DFT results

| Formula | Space group | Functional | Remark | Mixing energy relative to Ge₂SiN₄ and Ge₂SnN₄ in the P21/m structure [meV/atom] |
|---|---|---|---|---|
| Ge₄SnSiN₈ | Pm | r²SCAN | doubtful: it includes the strain energy of another functional's geometry | 50.68 |